DFT results

r2SCAN+rVV10 gives the band of the O-H stretch of weakly hydrogen-bonded OH bonded to Hf and Si (one mode per cell) at the reacting site after the step O-HfCl3* + iPrOH → O-HfCl2(OiPr)* + HCl (earlier: HfCl4 binds at O-H and loses Cl as HCl) on α-cristobalite SiO2(101) with 4.9 single silanols per nm² (1.6 nm² cell) (remark: such values missed their lab check in r2SCAN+rVV10; the product may have lower forms) a harmonic frequency ω of 3591 cm-1 and a harmonic frequency ω of the deuterated analog (D for H) of 2615 cm-1.